Compound  System  Method  Remark  Result
non-crystalline InGaZnO4  O atom (of a hydroxyl; neighbours Ga at 2.02 Å (which has 5 O), Ga at 2.08 Å (4 O), Zn at 2.10 Å (5 O); H at 0.971 Å; 0.97 Å from the defect) at an O vacancy holding two H (charge +2; as one H on metal and a hydroxyl; the missing O was bonded to 1 In and 2 Ga; nearest metals Ga at 1.9 Å, Ga at 2.1 Å, In at 2.3 Å, Zn at 2.9 Å and Zn at 3.1 Å)  HSE06 ΔSCF on r²SCAN geometries  a learned potential made the glass; includes a lasting rearrangement of the glass; without the cell's charged background, about 0.2 eV higher per unit of positive charge  core-level O 1s binding-energy shift (relative to its element's mean in the defect-free film) 1.88 eV
α-cristobalite SiO2(101) with 4.9 single silanols per nm²  O atom (in C7H9O2Si; bonded to H and Si; accepting an H bond from O, donating an H bond to O) of the adsorbed product of the step O-SiPh(OMe)2* + H2O → O-SiPh(OH)(OMe)* + MeOH (earlier: SiPh(OMe)3 binds at O-H and loses OMe as MeOH), coverage 0.61 per nm²  r²SCAN ΔSCF on r²SCAN+rVV10 geometries  not checked against measurements; the product may have lower forms  core-level O 1s binding-energy shift (relative to O bonded to 2 H in gaseous H2O) -1.53 eV; initial-state part of the O 1s shift (relative to O bonded to 2 H in gaseous H2O) 0.68 eV; final-state (screening) part of the O 1s shift (relative to O bonded to 2 H in gaseous H2O) -2.21 eV